AgZn (P4/mmm), input structure: Cmmm, No. 65 by WC (remark: doubtful: it includes the strain energy of another functional's geometry) → energy relative to the P4/mmm structure 0.35 meV/atom
Ba$_2$ZrTiO$_6$ (Fm-3m) by DFT (LDA) (remark: doubtful: it includes the strain energy of another functional's geometry) → energy relative to the P4/mmm structure -21.07 meV/atom
Sr$_2$SnTiO$_6$ (Fm-3m) by r2SCAN+rVV10 (remark: doubtful: it includes the strain energy of another functional's geometry) → energy relative to the P4/mmm structure -9.65 meV/atom
Pb$_2$ZrTiO$_6$ (P4/mmm), starting symmetry: Pmmm by DFT (PBE) → energy relative to the P4/mmm structure 0.00 meV/atom